Simulation summary

## TaRuPt2 [P4/mmm]
r2SCAN+rVV10+SOC results
density of electronic states g(E) within roughly 0.4 eV on either side of the Fermi level: 0.501 states/eV per atom

## BaAuGe [P213], In substituting for Au, 1 in 8
SOGGA results
density of electronic states g(E) within roughly 0.4 eV on either side of the Fermi level: 0.499 states/eV per atom

## ZrCu₂Ga [P6₃/mmc, no. 194], Nb dopant on a Zr site (Nb_Zr), 1 in 8
r2SCAN meta-GGA results
density of electronic states g(E) within roughly 0.4 eV on either side of the Fermi level: 0.395 states/eV per atom

## Ti₅CN₄ [I4/mmm, no. 139], neutral Ti monovacancy (V_Ti) (next to 4 C and 2 N), 50-atom cell
HSE06 hybrid DFT results
density of electronic states g(E) within roughly 0.4 eV on either side of the Fermi level: 0.270 states/eV per atom

## TaNbMoAl₉ [Fmm2, no. 42], Pb dopant on an Al site (Pb_Al) (next to 8 Al, 2 Mo and 2 Nb), 1 in 27
r2SCAN meta-GGA results
density of electronic states g(E) within roughly 0.4 eV on either side of the Fermi level: 0.337 states/eV per atom

## Hf2Ge [I4/mcm], Ti substituting for Hf, 1 in 16
HSE06 hybrid DFT results
density of electronic states g(E) within roughly 0.4 eV on either side of the Fermi level: 0.302 states/eV per atom

## BaSrCd2 [R3m]
r2SCAN meta-GGA results
density of electronic states g(E) within roughly 0.4 eV on either side of the Fermi level: 0.894 states/eV per atom

## Hf5Ga2C3 [C2/m], P substituting for C (site 2 of 2), 1 in 9
HSE06 hybrid DFT results
density of electronic states g(E) within roughly 0.4 eV on either side of the Fermi level: 0.224 states/eV per atom

## ZnOsF₆ [R-3, no. 148], Bi dopant on an Os site (Bi_Os), 1 in 4
r2SCAN meta-GGA results
density of electronic states g(E) within roughly 0.4 eV on either side of the Fermi level: 0.153 states/eV per atom
spin polarization P close to the Fermi level: -99.97 %
total magnetization of the cell: 7 μ_B
maximum site-projected spin moment: 1.355 μ_B

## SrY₂Sn₉ [P4/mmm, no. 123], Hf dopant on an Y site (Hf_Y), 1 in 4
DFT (PBEsol) results
density of electronic states g(E) within roughly 0.4 eV on either side of the Fermi level: 0.502 states/eV per atom

## Na₂RaAs₂ [I4/mmm, no. 139], Sn dopant on an As site (Sn_As), 1 in 18
DFT (PBEsol) results
density of electronic states g(E) within roughly 0.4 eV on either side of the Fermi level: 0.289 states/eV per atom

## NbW₃Co₈ [P-4m2, no. 115]
HISS results
density of electronic states g(E) within roughly 0.4 eV on either side of the Fermi level: 0.462 states/eV per atom
spin polarization P close to the Fermi level: 11.64 %
maximum site-projected spin moment: 2.056 μ_B

## TiGa₆ [P6₃/mmc, no. 194], neutral antisite Ga on the Ti sublattice (Ga_Ti), 28-atom cell
DFT (PBEsol) results
density of electronic states g(E) within roughly 0.4 eV on either side of the Fermi level: 0.365 states/eV per atom

## Mg3Ag2Al7 [R-3m], neutral Mg vacancy (20-fold site), 48-atom cell
TPSS results
density of electronic states g(E) within roughly 0.4 eV on either side of the Fermi level: 0.351 states/eV per atom

## ordered In₀.₅Ga₀.₃₇₅Al₀.₁₂₅Se [P-42m, no. 111]
OFR2 results
density of electronic states g(E) within roughly 0.4 eV on either side of the Fermi level: 0.137 states/eV per atom

## Y₃NiCu₂Al₃ [P31m, no. 157]
HISS results
density of electronic states g(E) within roughly 0.4 eV on either side of the Fermi level: 0.536 states/eV per atom

## Hf3Zr2CN4 [R3m]
HSE06 hybrid DFT results
density of electronic states g(E) within roughly 0.4 eV on either side of the Fermi level: 0.240 states/eV per atom

## Nb₅WC₃N₃ [P3m1, no. 156], O dopant on a N site (O_N) (site 2 of 3), 1 in 12
mBEEF results
density of electronic states g(E) within roughly 0.4 eV on either side of the Fermi level: 0.345 states/eV per atom

## Ti3WAl2 [P4/mmm], Cr substituting for W, 1 in 4
DFT (PBEsol) results
density of electronic states g(E) within roughly 0.4 eV on either side of the Fermi level: 0.725 states/eV per atom

## Sc₃Ru₂Pt [P-3m1, no. 164], neutral Sc monovacancy (V_Sc) (next to 4 Pt and 4 Ru), 36-atom cell
r2SCAN meta-GGA results
density of electronic states g(E) within roughly 0.4 eV on either side of the Fermi level: 0.480 states/eV per atom

## Sc₂HfGa₅ [I4mm, no. 107], neutral antisite Ga on the Hf sublattice (Ga_Hf), 64-atom cell
HSEsol results
density of electronic states g(E) within roughly 0.4 eV on either side of the Fermi level: 0.357 states/eV per atom

## YZr₃Al₈ [P3m1, no. 156], Na dopant on a Zr site (Na_Zr) (next to 12 Al, 3 Y and 1 Zr), 1 in 9
HSE06 hybrid DFT results
density of electronic states g(E) within roughly 0.4 eV on either side of the Fermi level: 0.261 states/eV per atom

## Y3SnTe2 [Immm]
HSE06 hybrid DFT results
density of electronic states g(E) within roughly 0.4 eV on either side of the Fermi level: 0.282 states/eV per atom

## SrInP [Pnma, no. 62]
SCAN+rVV10 results
density of electronic states g(E) within roughly 0.4 eV on either side of the Fermi level: 0.176 states/eV per atom

## Y₄Nb₂Ir₈GaSi₅ [Cmm2, no. 35], far pair
vdW-DF-cx results
density of electronic states g(E) within roughly 0.4 eV on either side of the Fermi level: 0.564 states/eV per atom

## Pt₂Ag [P2/m, no. 10]
DFT (PBEsol) results
density of electronic states g(E) within roughly 0.4 eV on either side of the Fermi level: 0.964 states/eV per atom

## Sc9Ga3O2 [P-3m1], Al substituting for Ga (site 2 of 2), 1 in 6
DFT (PBEsol) results
density of electronic states g(E) within roughly 0.4 eV on either side of the Fermi level: 0.829 states/eV per atom

## BaMg₁₁Zn [C2/m, no. 12]
r2SCAN+SOC results
density of electronic states g(E) within roughly 0.4 eV on either side of the Fermi level: 0.425 states/eV per atom

## PdAg15 [P-6m2], neutral Ag vacancy (site 1 of 5), 32-atom cell
r2SCAN meta-GGA results
density of electronic states g(E) within roughly 0.4 eV on either side of the Fermi level: 0.286 states/eV per atom

## SrPtAl₆ [P4/mmm, no. 123]
DFT (PBEsol) results
density of electronic states g(E) within roughly 0.4 eV on either side of the Fermi level: 0.297 states/eV per atom

## TiAu₄ [C2/m, no. 12], Ni dopant on a Ti site (Ni_Ti), 1 in 6
DFT (PBEsol) results
density of electronic states g(E) within roughly 0.4 eV on either side of the Fermi level: 0.566 states/eV per atom

## Nb2Cr3Si [P63/mmc], Ta substituting for Nb, 8.33% Ta
DFT (PBEsol) results
density of electronic states g(E) within roughly 0.4 eV on either side of the Fermi level: 0.605 states/eV per atom